First-principles data

* 2×1-reconstructed clean Si(001) surface at +1.5% biaxial in-plane strain, reaction Al (adatom) + Si (top layer) → Al (top layer) + Si (adatom) (an adatom's exchange into the top layer), surface cell area 2.44 nm²: RPBE//r2SCAN+rVV10 (remark: not checked against measurements; a bare dimer is flat rather than buckled in some state; on this stretched face a flat dimer may be lower) E_rxn 0.46 eV, energy of reaction to the product, lowest-energy site found 0.17 eV
* the gas-phase dissociative ionization e⁻ + SnCl4(OMe2) → SnCl4 + Me2O⁺ + 2 e⁻: B2GP-PLYP-D3(BJ)//ωB97X-D3(BJ) (remark: not checked against measurements) thermochemical threshold at 0 K 10.24 eV
* amorphous In-Ga-O with In:Ga = 2:1, In atom (bonded to 5 O; to 6 O without the defect; 3.30 Å from the defect) at interstitial H (charge +1; as a hydroxyl; nearest metals Ga at 2.3 Å, Ga at 2.5 Å, In at 2.7 Å, In at 3.1 Å and In at 3.3 Å): r2SCAN (remark: not checked against measurements; a learned potential made the glass; includes a lasting rearrangement of the glass; without the cell's charged background, about 0.2 eV higher per unit of positive charge; with the core hole its sign may differ) In 1s XPS binding energy shift (initial-state approximation) referenced to the mean of all In sites in the defect-free film -0.04 eV, In 1s binding energy shift in the initial-state approximation, relative to the same atom without the defect 0.07 eV
* gas-phase dissociation Et2S⁺ → CH3CH2SCH2CH2 + H⁺, parent molecule: diethyl sulfide: ωB97M-V//ωB97X-D3(BJ) (remark: not checked against measurements) energy of dissociation at 0 K 9.39 eV
* tailed-C7 adsorbed on Mo(321), tailed-C7: a ring of six bare carbon atoms with a seventh on it: r2SCAN+rVV10//rev-vdW-DF2 (remark: the same calculation in rev-vdW-DF2 missed its lab check) formation energy ΔE_f with respect to gaseous CH4 and H2 9.85 eV
* amorphous multicomponent oxide with In, Ga and Zn cations in a mole ratio of 2:1:2, O atom (bonded to 3 In; 2.73 Å from the defect) at interstitial H (charge +1; as a hydroxyl; nearest metals Ga at 2.3 Å, Ga at 2.3 Å, Zn at 2.7 Å, In at 2.8 Å and Zn at 3.0 Å): r2SCAN (remark: such values missed their lab check; a learned potential made the glass) ¹⁷O quadrupolar coupling constant C_Q 5.72 MHz, asymmetry parameter η of the electric field gradient tensor 0.12
* amorphous SiO2 with 4.1 OH per nm², reaction O-H* + O-Si(nPr)Cl2* → (O)2Si(nPr)Cl* + HCl (later ligand exchange; following O-H* + Si(nPr)Cl3 → O-Si(nPr)Cl2* + HCl; the grafted Si is bonded to one O of the surface), 1.45 nm² cell: rev-vdW-DF2//r2SCAN+rVV10 (remark: r2SCAN+rVV10 missed its lab check on barriers; a higher saddle may lie on the way; one patch of a glass that a learned potential made) energy barrier 1.28 eV, barrier for the back reaction of the adsorbed products 1.00 eV
* orthorhombic Al2BaSi2 (Pnma, #62), relaxed using the r2SCAN functional, b the shortest axis and c the longest: r2SCAN + Boltzmann transport with a constant mean free path (remark: not checked against measurements; its Fermi surface is small, so slight doping could change this greatly) three-axis average of the transverse orbital MR at a field-mean free path product of 100 T nm 3.7 %, three-axis average of the transverse orbital MR at a field-mean free path product of 1000 T nm 200 %, relative resistivity change from orbital motion in a longitudinal magnetic field, averaged over three axes at Bℓ = 100 T nm 0.72 %, relative resistivity change from orbital motion in a longitudinal magnetic field, averaged over three axes at Bℓ = 1000 T nm 9.5 %
* reaction Al(CH3)3* → Al(CH3)2* + CH3* on Al/Sc-terminated Al3Sc(111) precovered with 8.6 Cl per nm², 1.16 nm² surface supercell: harmonic transition-state theory on r2SCAN+rVV10//rev-vdW-DF2 (remark: the same calculation in rev-vdW-DF2 missed its lab check on clean surfaces' barriers; may be too fast, as any rise to the separated fragments isn't counted) log10 k_f(200 °C) in s⁻¹ -1.2, log10 k_f(300 °C) in s⁻¹ 0.8, log10 k_f(400 °C) in s⁻¹ 2.3, log10(s_r) at 300 °C, with s_r the reactive sticking coefficient without blocking by the layer -11.5
* w-Zn0.67Mg0.33O with 12.5% Al and 6.25% compensating vacancies on the cation sublattice, stress-free, Zn23Mg16Al6O48 SQS supercell, one configuration: PBEsol (remark: not checked against measurements) clamped static relative permittivity perpendicular to the c axis 7.64, ε_33^S (static) 9.30
* gaseous NiF(dmamp), name: (1-dimethylamino-2-methyl-2-propoxo)fluoronickel: ωB97M-V//ωB97X-D3(BJ) energy of the relaxed anion relative to the anion at the neutral geometry -0.26 eV
* tmeda adsorbed on Si-terminated NiSi2(111), tmeda: tetramethylethylenediamine: rev-vdW-DF2 (remark: this method missed its lab check) ΔE_ads (negative for stable adsorption) -1.52 eV, formation energy referenced to gas-phase CH4, NH3 and H2 4.23 eV
* the aqueous cleavage of the Si-O bond of Si(OSi(OH)3)2F-OSi(OH)3 (a cluster model of SiO2) by acid hydrolysis with H3O⁺, 3 further explicit waters, etchant at 1 mol/L, an alternative to the lowest path found, associative path: ωB97M-V/C-PCM//B3LYP-D4 (remark: this method missed its lab check; probably too high, as the hydronium must stay beside the bond) Gibbs free energy of activation ΔG‡ at 25 °C for the greatest climb from the reactants or any previously reached minimum 91.4 kJ mol⁻¹
* AlHI2 on the Al/Ir-terminated (110) surface of IrAl: optB88-vdW//rev-vdW-DF2 (remark: the same calculation in rev-vdW-DF2 missed its lab check on binding energies; a bond is so stretched that an adsorbate may be little more than its pieces; some starts fell apart, so it may be short-lived) harmonic Gibbs free energy of adsorption at 10 Pa and 200 °C -1.86 eV, harmonic Gibbs free energy of adsorption at 10 Pa and 300 °C -1.60 eV, harmonic Gibbs free energy of adsorption at 10 Pa and 400 °C -1.33 eV
* amorphous HfO2 with 6.7 OH/nm², reaction O-H* + Ru(tmm)(CO)3 → O-Ru(CO)3(tmm·H)* (Ru(tmm)(CO)3 = tricarbonyl(trimethylenemethane)ruthenium) at a full inhibitor layer of (dimethylamino)trimethylsilane (bound by SiMe3(NMe2) + H* → SiC3H9* + C2H7N; 2.5 per nm²), in-plane cell area 1.19 nm², pressure of the gas 10 Pa: transition-state theory on optB88-vdW//r2SCAN+rVV10 (remark: not checked against measurements; from a constrained structure, not a true saddle; one patch of a glass that a learned potential made; with estimated vibrations) Arrhenius E_a of the reaction from the adsorbed state at 250 °C 2.17 eV, decadic logarithm of the rate coefficient in s⁻¹ for reaction out of the adsorbed state at 250 °C -9.0, log10 of the rate constant of the reverse reaction in s⁻¹ at 250 °C 3.8, log10(r_fwd / s⁻¹) per site at 250 °C, reverse reaction neglected -14.8
* bare tungsten(110), reaction Mo(MeCp)(CO)2(NO) → O* + C8H7MoNO2* (Mo(MeCp)(CO)2(NO) = dicarbonyl(methylcyclopentadienyl)(nitrosyl)molybdenum) at a full inhibitor layer of acetylacetone (enol) (bound by Hacac → C5H7O2* + ½ H2; 2.7 per nm²), less one molecule per cell,, in-plane cell area 1.48 nm², pressure of the gas 10 Pa: transition-state theory on optB88-vdW//r2SCAN+rVV10 (remark: not checked against measurements; from a constrained structure, not a true saddle; with estimated vibrations) log10 of the net rate per site in s⁻¹ at 150 °C, ignoring competing reactions 4.2, log10 of the net rate per site in s⁻¹ at 250 °C, ignoring competing reactions 4.2, log10 of the net rate per site in s⁻¹ at 350 °C, ignoring competing reactions 4.1
* bare a-InGaZnO4, surface Ga atom (bonded to 3 O, and to C of the adsorbate; 1.2 Å below the adsorbate-free surface's top heavy atom) beside intact adsorbed CF2, adsorbed at a surface density of 0.86 × 10¹⁴ per cm²: PBEsol ΔSCF on r2SCAN+rVV10 geometries (remark: its lab check passed, but had no case like this; one small patch, and a learned potential made the glass; at best metastable, as a reacted form is lower; a bond of the surface opens) Ga 2p3/2 CLS relative to the substrate component 0.36 eV
* gas-phase dissociation RhMeF2⁻ → RhF2⁻ + CH3: ωB97M-V//ωB97X-D3(BJ) (remark: not checked against measurements) energy of dissociation at 0 K 2.00 eV
* gas-phase protolysis Ir(EtCp)(cod) + N2H4 → Ir(NH2NH)(cod) + EtCpH, EtCpH: 1-ethylcyclopentadiene, cod: 1,5-cyclooctadiene: ωB97X-D3(BJ) d(Ir–N) of the new bond in the first product 2.01 angstrom, Mayer bond order of the new Ir-N bond in the first product 1.26, Hirshfeld atomic charge of iridium in product 1 0.14 e, newly formed H–C bond distance in product 2 1.11 angstrom, H–C Mayer bond order in the second product (new bond) 0.92
* gas-phase reaction Te(OH) → Te + OH: ωB97M-V//PBE0-D3(BJ) (remark: not checked against measurements; spin-orbit coupling is treated only roughly) reaction enthalpy for bond cleavage at 298 K 249.3 kJ mol⁻¹, reaction Gibbs free energy at 298 K and 1 bar 218 kJ mol⁻¹, reaction Gibbs free energy at 500 K and 1 bar 196 kJ mol⁻¹, reaction Gibbs free energy at 700 K and 1 bar 173 kJ mol⁻¹
* 2H-phase MoS2 (P63/mmc) with 6.25% substitution of P for S (dopant density 2.3×10²¹ cm⁻³), layered crystal in bulk form, neutral dopant superlattice, r2SCAN+rVV10 cell parameters of the undoped host, SOC excluded: TASK on r2SCAN+rVV10 geometries (remark: the same calculation in HSE06 missed its lab check) Drude effective mass for an equal density of holes in the rigid bands of the undoped host 0.937 m_0, rigid-band unscreened plasma energy of the pristine host at equal hole density 1.84 eV
* amorphous In-Zn-O with In:Zn = 1:5, 12 In atoms, quenched sample no. 1, free of defects: LAK on r2SCAN geometries (remark: such values missed their lab check, which had only other elements; a learned potential made the glass) absolute indium-115 quadrupolar coupling C_Q averaged over all indium atoms 191 MHz, mean absolute ¹¹⁵In C_Q of the 8 InO5 sites 204 MHz, mean absolute ¹¹⁵In C_Q of the 4 InO6 sites 164 MHz
* substitutional nitrogen (N_O) near the interface in an amorphous Al2O3-on-InGaZnO4 stack, both layers amorphous, in the amorphous InGaZnO4, 2.5 Å away from interface 1: TASK (remark: one site in one model; includes a wider rearrangement of the stack; its depth differs with its charge; the same calculation in HSE06 missed its lab check) (+3/+1) charge transition level above the VBM of amorphous InGaZnO4 1.03 eV
* cubic Al (Fm-3m, #225), unsupported (111) film with a thickness of 3.91 nm, made, 17-layer slab at 300 K, current in the [10-1] direction, from site projections within atomic spheres: r2SCAN ballistic conductance projected onto layer 7 from the top, normalized to the total 5.5 %, ballistic conductance projected onto layer 8 from the top, normalized to the total 5.5 %, ballistic conductance projected onto layer 9 from the top, normalized to the total 5.6 %